Simulation summary

formula & system & theory & remark & change in electron barrier height at the top interface relative to the stoichiometric interface [eV] \\
\hline
ferroelectric o-phase (Pca21) Hf0.5Zr0.5O2 (001) layer between two grounded Mo (110) contacts & 8 cation planes thick, ordered alloy, bcc Mo strained to fit the film, abrupt single-domain model, polarization counted from cubic fluorite, with 1/2 O added and 1/2 H added for each outermost cation at its top interface, polarized away from the top interface & TASK on r²SCAN+rVV10 geometries & not checked against measurements & 0.25 \\
ferroelectric o-phase (Pca21) Hf0.5Zr0.5O2 (111) layer between two grounded Ru (0001) contacts & 6 cation planes thick, ordered alloy, hcp Ru strained to fit the film, abrupt single-domain model, polarization counted from cubic fluorite, with 1/2 O removed and 1/2 N added for each outermost cation at its top interface, polarized toward the top interface & LDA on r²SCAN+rVV10 geometries & not checked against measurements & -0.34 \\